Relaxed structures from a DFT study of the reaction CoCp(CO)2 → Co(C5H5)(CO)* + CO* (dissociative adsorption) on bare Au(111)

They can include metastable forms and reference structures, such as a clean host or a free molecule. Learned potentials proposed many of the starting structures, and made any amorphous part.

A slab (Au64C7CoH5O2), relaxed in r2SCAN+rVV10 with the first 32 atoms held:
79
Lattice="11.5975 0 0 -5.7987 10.0437 0 0 0 25" pbc="T T F"
Au 0 1.674 6
Au 2.899 1.674 6
Au 5.799 1.674 6
Au 8.698 1.674 6
Au -1.45 4.185 6
Au 1.45 4.185 6
Au 4.349 4.185 6
Au 7.248 4.185 6
Au -2.899 6.696 6
Au 0 6.696 6
Au 2.899 6.696 6
Au 5.799 6.696 6
Au -4.349 9.207 6
Au -1.45 9.207 6
Au 1.45 9.207 6
Au 4.349 9.207 6
Au 1.45 0.837 8.367
Au 4.349 0.837 8.367
Au 7.248 0.837 8.367
Au 10.148 0.837 8.367
Au 0 3.348 8.367
Au 2.899 3.348 8.367
Au 5.799 3.348 8.367
Au 8.698 3.348 8.367
Au -1.45 5.859 8.367
Au 1.45 5.859 8.367
Au 4.349 5.859 8.367
Au 7.248 5.859 8.367
Au -2.899 8.37 8.367
Au 0 8.37 8.367
Au 2.899 8.37 8.367
Au 5.799 8.37 8.367
Au -0.005 0.007 10.705
Au 2.894 0.005 10.72
Au 5.793 0.006 10.705
Au 8.693 0.029 10.722
Au -1.455 2.53 10.743
Au 1.448 2.518 10.712
Au 4.338 2.518 10.712
Au 7.243 2.531 10.744
Au 2.893 5.028 10.706
Au -1.452 7.536 10.702
Au 1.45 7.527 10.696
Au 4.34 7.526 10.694
Au 7.239 7.537 10.702
Au -0.038 5.006 10.752
Au 5.825 5.006 10.752
Au 8.692 5.005 10.77
Au 0.032 1.654 13.096
Au 2.892 1.675 13.136
Au 5.754 1.655 13.092
Au 8.692 1.69 13.103
Au 1.471 4.187 13.11
Au 4.311 4.187 13.111
Au 0.008 6.725 13.079
Au 2.893 6.707 13.106
Au 5.777 6.724 13.086
Au -2.909 6.76 13.065
Au -4.353 9.22 13.125
Au -1.458 9.219 13.122
Au 1.433 9.202 13.076
Au 4.356 9.196 13.071
Au -1.408 4.201 13.237
Au 7.186 4.203 13.244
H 8.859 0.275 15.289
C -1.596 4.502 15.446
C 7.376 4.513 15.449
Co 8.684 3.279 15.576
C 8.778 1.119 15.957
O -0.882 5.243 15.981
O 6.672 5.263 15.985
H 6.575 1.399 16.146
H -0.689 1.646 16.343
C 7.573 1.684 16.448
C 9.862 1.815 16.552
C 7.914 2.692 17.404
C 9.325 2.773 17.471
H 7.216 3.307 17.949
H -1.701 3.458 18.076

A slab (Au64C7CoH5O2), relaxed in r2SCAN+rVV10 with the first 32 atoms held:
79
Lattice="11.5975 0 0 -5.7987 10.0437 0 0 0 25" pbc="T T F"
Au 0 1.674 6
Au 2.899 1.674 6
Au 5.799 1.674 6
Au 8.698 1.674 6
Au -1.45 4.185 6
Au 1.45 4.185 6
Au 4.349 4.185 6
Au 7.248 4.185 6
Au -2.899 6.696 6
Au 0 6.696 6
Au 2.899 6.696 6
Au 5.799 6.696 6
Au -4.349 9.207 6
Au -1.45 9.207 6
Au 1.45 9.207 6
Au 4.349 9.207 6
Au 1.45 0.837 8.367
Au 4.349 0.837 8.367
Au 7.248 0.837 8.367
Au 10.148 0.837 8.367
Au 0 3.348 8.367
Au 2.899 3.348 8.367
Au 5.799 3.348 8.367
Au 8.698 3.348 8.367
Au -1.45 5.859 8.367
Au 1.45 5.859 8.367
Au 4.349 5.859 8.367
Au 7.248 5.859 8.367
Au -2.899 8.37 8.367
Au 0 8.37 8.367
Au 2.899 8.37 8.367
Au 5.799 8.37 8.367
Au 2.88 0.005 10.695
Au 5.793 0.009 10.705
Au 8.702 0.004 10.697
Au -1.453 2.544 10.742
Au 1.439 2.543 10.745
Au 4.345 2.523 10.709
Au 7.239 2.522 10.71
Au -2.88 5.022 10.75
Au 5.792 5.035 10.705
Au -1.451 7.524 10.722
Au 1.435 7.524 10.722
Au 4.346 7.53 10.705
Au 7.24 7.531 10.706
Au 5.792 10.042 10.699
Au -0.007 5.011 10.757
Au 2.865 5.018 10.752
Au -0.011 1.633 13.069
Au 2.91 1.666 13.077
Au 5.791 1.68 13.112
Au 8.672 1.666 13.078
Au 4.371 4.196 13.109
Au 7.211 4.197 13.106
Au -2.947 6.734 13.109
Au -0.012 6.705 13.101
Au 2.927 6.731 13.098
Au 5.79 6.711 13.129
Au -4.361 9.211 13.114
Au -1.469 9.237 13.071
Au 1.447 9.23 13.079
Au 4.341 9.21 13.113
Au -1.509 4.198 13.231
Au 1.492 4.195 13.239
H -0.313 8.093 15.315
C 1.285 3.828 15.445
C -1.333 3.931 15.442
Co 0.028 5.108 15.576
O 1.955 3.036 15.965
O 9.522 3.227 15.991
H 2.089 7.103 16.001
C -0.134 7.257 15.975
C 1.133 6.762 16.373
H -2.197 6.614 16.519
C -1.131 6.501 16.646
C 0.921 5.734 17.342
C -0.476 5.57 17.515
H 1.692 5.157 17.828
H -0.96 4.854 18.16

A slab (Au64C7CoH5O2), relaxed in r2SCAN+rVV10 with the first 32 atoms held:
79
Lattice="11.5975 0 0 -5.7987 10.0437 0 0 0 25" pbc="T T F"
Au 0 1.674 6
Au 2.899 1.674 6
Au 5.799 1.674 6
Au 8.698 1.674 6
Au -1.45 4.185 6
Au 1.45 4.185 6
Au 4.349 4.185 6
Au 7.248 4.185 6
Au -2.899 6.696 6
Au 0 6.696 6
Au 2.899 6.696 6
Au 5.799 6.696 6
Au -4.349 9.207 6
Au -1.45 9.207 6
Au 1.45 9.207 6
Au 4.349 9.207 6
Au 1.45 0.837 8.367
Au 4.349 0.837 8.367
Au 7.248 0.837 8.367
Au 10.148 0.837 8.367
Au 0 3.348 8.367
Au 2.899 3.348 8.367
Au 5.799 3.348 8.367
Au 8.698 3.348 8.367
Au -1.45 5.859 8.367
Au 1.45 5.859 8.367
Au 4.349 5.859 8.367
Au 7.248 5.859 8.367
Au -2.899 8.37 8.367
Au 0 8.37 8.367
Au 2.899 8.37 8.367
Au 5.799 8.37 8.367
Au 2.89 0.002 10.714
Au 5.793 0.002 10.716
Au 8.695 0.004 10.713
Au -1.462 2.539 10.745
Au 1.441 2.518 10.708
Au 4.343 2.518 10.713
Au 7.243 2.512 10.713
Au -2.884 5.015 10.748
Au -0.031 5.016 10.746
Au 2.893 5.036 10.704
Au 5.789 5.033 10.706
Au -1.455 7.537 10.714
Au 1.445 7.536 10.712
Au 4.339 7.539 10.72
Au 7.237 7.535 10.709
Au 5.786 10.04 10.703
Au -0.01 1.651 13.058
Au 2.896 1.676 13.099
Au 5.786 1.678 13.106
Au 8.683 1.666 13.101
Au 1.461 4.21 13.067
Au 4.337 4.192 13.11
Au 7.221 4.2 13.062
Au -2.922 6.71 13.08
Au 0.001 6.713 13.094
Au 2.896 6.709 13.124
Au 5.783 6.707 13.118
Au -4.358 9.211 13.114
Au -1.46 9.215 13.107
Au 1.44 9.214 13.115
Au 4.337 9.206 13.126
Au -1.442 4.177 13.313
H 1.198 2.834 15.313
H 10.825 1.2 16.122
O 7.499 3.359 16.113
C 8.616 3.607 16.061
C -1.504 5.704 16.091
O -1.643 6.839 16.149
C 0.57 2.972 16.181
Co -1.304 3.991 16.272
C -0.459 2.109 16.614
H 1.26 4.935 16.975
C 0.606 4.081 17.068
C -1.008 2.647 17.834
C -0.343 3.854 18.122
H 9.783 2.212 18.403
H -0.543 4.515 18.95

A slab (Au64C7CoH5O2), relaxed in r2SCAN+rVV10 with the first 32 atoms held:
79
Lattice="11.5975 0 0 -5.7987 10.0437 0 0 0 25" pbc="T T F"
Au 0 1.674 6
Au 2.899 1.674 6
Au 5.799 1.674 6
Au 8.698 1.674 6
Au -1.45 4.185 6
Au 1.45 4.185 6
Au 4.349 4.185 6
Au 7.248 4.185 6
Au -2.899 6.696 6
Au 0 6.696 6
Au 2.899 6.696 6
Au 5.799 6.696 6
Au -4.349 9.207 6
Au -1.45 9.207 6
Au 1.45 9.207 6
Au 4.349 9.207 6
Au 1.45 0.837 8.367
Au 4.349 0.837 8.367
Au 7.248 0.837 8.367
Au 10.148 0.837 8.367
Au 0 3.348 8.367
Au 2.899 3.348 8.367
Au 5.799 3.348 8.367
Au 8.698 3.348 8.367
Au -1.45 5.859 8.367
Au 1.45 5.859 8.367
Au 4.349 5.859 8.367
Au 7.248 5.859 8.367
Au -2.899 8.37 8.367
Au 0 8.37 8.367
Au 2.899 8.37 8.367
Au 5.799 8.37 8.367
Au 2.89 0.004 10.721
Au 5.788 0.004 10.719
Au 8.694 0.004 10.708
Au 11.587 0.005 10.713
Au 1.443 2.507 10.702
Au 4.339 2.514 10.719
Au 7.237 2.514 10.702
Au -0.026 5.015 10.745
Au 2.892 5.029 10.704
Au 5.791 5.031 10.708
Au -1.466 7.543 10.703
Au 1.444 7.536 10.704
Au 4.346 7.54 10.71
Au 7.24 7.534 10.714
Au -1.455 2.541 10.754
Au -2.883 5.017 10.756
Au 0.007 1.67 13.096
Au 2.896 1.67 13.129
Au 5.779 1.676 13.117
Au 8.668 1.675 13.072
Au 1.465 4.163 13.062
Au 4.338 4.193 13.115
Au 7.219 4.178 13.068
Au -2.913 6.721 13.101
Au -0.022 6.738 13.059
Au 2.891 6.703 13.091
Au 5.787 6.704 13.108
Au -4.364 9.21 13.121
Au -1.466 9.223 13.128
Au 1.44 9.214 13.11
Au 4.339 9.213 13.104
Au -1.441 4.205 13.313
H 1.157 5.69 15.266
C 8.725 4.781 16.05
O 9.86 1.462 16.128
C 10.069 2.586 16.056
O 7.629 5.105 16.116
C 0.613 5.382 16.147
Co -1.221 4.285 16.24
H -0.791 7.074 16.481
H 1.435 3.355 16.553
C 0.766 4.155 16.836
C -0.406 6.116 16.798
C -0.093 4.175 17.992
C -0.815 5.381 17.968
H -0.196 3.381 18.715
H -1.576 5.685 18.67

A slab (Au64C7CoH5O2), relaxed in r2SCAN+rVV10 with the first 32 atoms held:
79
Lattice="11.5975 0 0 -5.7987 10.0437 0 0 0 25" pbc="T T F"
Au 0 1.674 6
Au 2.899 1.674 6
Au 5.799 1.674 6
Au 8.698 1.674 6
Au -1.45 4.185 6
Au 1.45 4.185 6
Au 4.349 4.185 6
Au 7.248 4.185 6
Au -2.899 6.696 6
Au 0 6.696 6
Au 2.899 6.696 6
Au 5.799 6.696 6
Au -4.349 9.207 6
Au -1.45 9.207 6
Au 1.45 9.207 6
Au 4.349 9.207 6
Au 1.45 0.837 8.367
Au 4.349 0.837 8.367
Au 7.248 0.837 8.367
Au 10.148 0.837 8.367
Au 0 3.348 8.367
Au 2.899 3.348 8.367
Au 5.799 3.348 8.367
Au 8.698 3.348 8.367
Au -1.45 5.859 8.367
Au 1.45 5.859 8.367
Au 4.349 5.859 8.367
Au 7.248 5.859 8.367
Au -2.899 8.37 8.367
Au 0 8.37 8.367
Au 2.899 8.37 8.367
Au 5.799 8.37 8.367
Au 5.807 -0.001 10.707
Au 8.696 0.033 10.749
Au 11.582 0.013 10.703
Au 1.44 2.527 10.713
Au 4.349 2.52 10.698
Au 7.245 2.508 10.736
Au -0.01 5.033 10.726
Au 2.897 5.033 10.708
Au 5.833 5.017 10.732
Au -1.418 7.519 10.734
Au 1.442 7.53 10.738
Au 4.325 7.539 10.706
Au 7.225 7.542 10.678
Au -2.909 10.031 10.693
Au 10.124 2.524 10.762
Au 8.71 4.98 10.764
Au -2.98 6.744 12.989
Au 0.014 1.629 13.109
Au 2.881 1.645 13.069
Au 5.713 1.633 13.074
Au 1.502 4.203 13.083
Au 4.335 4.18 13.081
Au 2.933 6.725 13.142
Au 5.755 6.728 13.118
Au -4.369 9.221 13.11
Au -1.475 9.193 13.084
Au 1.437 9.219 13.119
Au 4.351 9.191 13.137
Au 8.718 1.583 13.245
Au -1.333 4.175 13.171
Au 7.15 4.27 13.219
Au 0.077 6.753 13.237
C 8.056 3.028 14.675
Co 0.065 5.03 15.261
H 2.521 3.34 15.369
C -1.342 5.993 15.423
O 8.134 3.067 15.832
O -2.252 6.584 15.827
C 1.742 3.858 15.909
H 0.164 2.285 16.121
H 2.64 5.878 16.244
C 0.515 3.279 16.354
C 1.831 5.186 16.423
C -0.159 4.247 17.132
C 0.66 5.434 17.175
H -1.124 4.127 17.6
H 0.412 6.353 17.683

A slab (Au64C7CoH5O2), relaxed in r2SCAN+rVV10 with the first 32 atoms held:
79
Lattice="11.5975 0 0 -5.7987 10.0437 0 0 0 25" pbc="T T F"
Au 0 1.674 6
Au 2.899 1.674 6
Au 5.799 1.674 6
Au 8.698 1.674 6
Au -1.45 4.185 6
Au 1.45 4.185 6
Au 4.349 4.185 6
Au 7.248 4.185 6
Au -2.899 6.696 6
Au 0 6.696 6
Au 2.899 6.696 6
Au 5.799 6.696 6
Au -4.349 9.207 6
Au -1.45 9.207 6
Au 1.45 9.207 6
Au 4.349 9.207 6
Au 1.45 0.837 8.367
Au 4.349 0.837 8.367
Au 7.248 0.837 8.367
Au 10.148 0.837 8.367
Au 0 3.348 8.367
Au 2.899 3.348 8.367
Au 5.799 3.348 8.367
Au 8.698 3.348 8.367
Au -1.45 5.859 8.367
Au 1.45 5.859 8.367
Au 4.349 5.859 8.367
Au 7.248 5.859 8.367
Au -2.899 8.37 8.367
Au 0 8.37 8.367
Au 2.899 8.37 8.367
Au 5.799 8.37 8.367
Au 2.893 0.003 10.712
Au 5.8 0.012 10.707
Au 8.699 0.027 10.713
Au 11.585 0.011 10.699
Au 1.441 2.512 10.702
Au 4.347 2.515 10.719
Au 7.254 2.53 10.722
Au 2.895 5.025 10.701
Au 5.826 5.009 10.746
Au -1.436 7.521 10.707
Au 1.422 7.503 10.735
Au 4.322 7.528 10.682
Au 7.221 7.541 10.677
Au -1.444 2.561 10.777
Au -2.877 5.005 10.798
Au -0.028 5.002 10.777
Au -2.962 6.819 12.993
Au 0.051 1.609 13.101
Au 8.688 1.642 13.073
Au 2.925 1.658 13.14
Au 5.782 1.667 13.115
Au 1.522 4.126 13.074
Au 4.326 4.185 13.125
Au 2.911 6.691 13.112
Au 5.761 6.725 13.08
Au -4.364 9.236 13.125
Au -1.451 9.245 13.107
Au 1.448 9.201 13.076
Au 4.355 9.175 13.07
Au 7.168 4.204 13.171
Au 0.018 6.755 13.16
Au -1.349 3.987 13.61
C -0.593 5.583 14.798
Co 8.414 3.12 15.277
H 9.195 0.275 15.423
C 7.847 4.755 15.378
O 7.571 5.783 15.842
O -0.506 5.705 15.947
C 8.903 1.16 15.969
H 6.681 0.959 16.091
C 7.576 1.5 16.358
H -0.731 2.158 16.367
C 9.796 2.139 16.505
C 7.644 2.691 17.123
C 9.025 3.086 17.22
H 6.805 3.22 17.55
H -2.197 3.962 17.726

A slab (Au64C7CoH5O2), relaxed in r2SCAN+rVV10 with the first 32 atoms held:
79
Lattice="11.5975 0 0 -5.7987 10.0437 0 0 0 25" pbc="T T F"
Au 0 1.674 6
Au 2.899 1.674 6
Au 5.799 1.674 6
Au 8.698 1.674 6
Au -1.45 4.185 6
Au 1.45 4.185 6
Au 4.349 4.185 6
Au 7.248 4.185 6
Au -2.899 6.696 6
Au 0 6.696 6
Au 2.899 6.696 6
Au 5.799 6.696 6
Au -4.349 9.207 6
Au -1.45 9.207 6
Au 1.45 9.207 6
Au 4.349 9.207 6
Au 1.45 0.837 8.367
Au 4.349 0.837 8.367
Au 7.248 0.837 8.367
Au 10.148 0.837 8.367
Au 0 3.348 8.367
Au 2.899 3.348 8.367
Au 5.799 3.348 8.367
Au 8.698 3.348 8.367
Au -1.45 5.859 8.367
Au 1.45 5.859 8.367
Au 4.349 5.859 8.367
Au 7.248 5.859 8.367
Au -2.899 8.37 8.367
Au 0 8.37 8.367
Au 2.899 8.37 8.367
Au 5.799 8.37 8.367
Au 5.798 0.002 10.718
Au 8.685 0.005 10.705
Au 11.565 0.026 10.738
Au 1.418 2.483 10.729
Au 4.347 2.52 10.703
Au 7.242 2.514 10.706
Au 2.915 5.045 10.672
Au 5.804 5.024 10.708
Au 8.697 5.014 10.718
Au -1.447 7.529 10.727
Au 7.249 7.523 10.706
Au 4.336 7.55 10.684
Au -2.898 10.039 10.702
Au -1.447 2.545 10.812
Au -0.032 5.034 10.764
Au 1.41 7.515 10.763
Au 1.561 4.191 12.959
Au -4.345 9.201 13.048
Au 2.963 1.658 13.09
Au 5.791 1.672 13.143
Au 8.619 1.651 13.103
Au 4.376 4.186 13.125
Au 7.189 4.177 13.109
Au -2.936 6.722 13.065
Au 2.902 6.699 13.108
Au 5.75 6.7 13.075
Au -1.444 9.235 13.107
Au 1.445 9.225 13.13
Au 4.304 9.169 13.092
Au 0.01 1.68 13.153
Au -1.569 4.193 13.223
Au 0.016 6.769 13.238
C -0.096 1.649 15.152
Co -1.549 5.933 15.23
C -0.041 5.136 15.353
H 7.392 7.27 15.357
O 0.908 4.603 15.758
C -3.363 6.864 15.897
H -2.017 8.636 16.118
H 7.627 4.735 16.209
O -0.208 1.605 16.279
C -2.228 7.602 16.347
C 8.334 5.53 16.393
C -2.067 5.44 17.142
C -1.423 6.728 17.113
H -1.692 4.559 17.641
H -0.483 6.975 17.582

A slab (Au64C7CoH5O2), relaxed in r2SCAN+rVV10 with the first 32 atoms held:
79
Lattice="11.5975 0 0 -5.7987 10.0437 0 0 0 25" pbc="T T F"
Au 0 1.674 6
Au 2.899 1.674 6
Au 5.799 1.674 6
Au 8.698 1.674 6
Au -1.45 4.185 6
Au 1.45 4.185 6
Au 4.349 4.185 6
Au 7.248 4.185 6
Au -2.899 6.696 6
Au 0 6.696 6
Au 2.899 6.696 6
Au 5.799 6.696 6
Au -4.349 9.207 6
Au -1.45 9.207 6
Au 1.45 9.207 6
Au 4.349 9.207 6
Au 1.45 0.837 8.367
Au 4.349 0.837 8.367
Au 7.248 0.837 8.367
Au 10.148 0.837 8.367
Au 0 3.348 8.367
Au 2.899 3.348 8.367
Au 5.799 3.348 8.367
Au 8.698 3.348 8.367
Au -1.45 5.859 8.367
Au 1.45 5.859 8.367
Au 4.349 5.859 8.367
Au 7.248 5.859 8.367
Au -2.899 8.37 8.367
Au 0 8.37 8.367
Au 2.899 8.37 8.367
Au 5.799 8.37 8.367
Au 4.353 2.512 10.701
Au 7.252 2.51 10.728
Au 1.457 2.552 10.729
Au -2.894 5.026 10.718
Au 2.86 5.037 10.737
Au 5.807 5.026 10.706
Au -1.456 7.536 10.705
Au 1.438 7.541 10.705
Au 4.327 7.535 10.684
Au 7.248 7.526 10.708
Au -2.908 10.04 10.703
Au -0.002 10.043 10.718
Au 5.786 10.019 10.672
Au 8.693 0.042 10.763
Au 10.119 2.531 10.763
Au -0.028 5.001 10.812
Au 0.046 1.574 12.958
Au 4.354 4.183 13.046
Au 2.943 1.626 13.089
Au 5.776 1.655 13.107
Au 7.205 4.203 13.066
Au 5.771 6.733 13.076
Au -2.923 6.751 13.107
Au -0.021 6.774 13.103
Au 2.909 6.752 13.091
Au -4.338 9.182 13.123
Au -1.453 9.214 13.143
Au 1.43 9.199 13.131
Au 4.347 9.201 13.108
Au 8.641 1.622 13.239
Au 1.443 4.175 13.154
Au -1.519 4.283 13.222
Co 8.585 3.391 15.231
C 1.457 4.272 15.153
C 10.043 2.506 15.356
H 6.049 4.945 15.356
O -0.611 1.962 15.759
C 6.844 4.453 15.896
H 6.051 2.379 16.159
H -3.264 6.098 16.171
O 1.473 4.392 16.28
C 6.821 3.107 16.368
C 8.034 5.081 16.373
C 7.996 2.897 17.125
C 8.749 4.125 17.13
H 8.287 1.976 17.608
H -1.898 4.28 17.618
